Calculated properties

Formula; System; Theory; Remark; Initial-state contribution to the O 1s binding energy shift from the average over O atoms in the defect-free film [eV]; Initial-state contribution to the O 1s binding energy shift, referenced to the same atom with no defect present [eV]
amorphous InGaZnO4 of low density (4.75 g/cm³); "O atom (bonded to 2 In and 1 Ga; 3.34 Å from the defect) at interstitial H (charge -1; as a hydroxyl; nearest metals Ga at 2.4 Å, Zn at 2.6 Å, In at 2.6 Å, Ga at 3.0 Å and Ga at 3.1 Å)"; r²SCAN; "not checked against measurements; a learned potential made the glass; metals trap two of the electrons, and in HSE06 such forms are almost never as stable as charge +1; includes a lasting rearrangement of the glass; without the cell's charged background, about 0.2 eV higher per unit of positive charge; with the core hole its sign may differ"; -0.32; 0.00